Computed values

| Formula | Symmetry | Theory | Result |
|---|---|---|---|
| monoclinic TaRbI6 | No. 12 | PET-OMat-S+D3(BJ) (machine-learned potential) | V/N 41.4 Å^3/atom |
| trigonal GeSn11 | No. 157 | r²SCAN | DOS near EF (about ±0.4 eV) 0.058 states/eV per atom |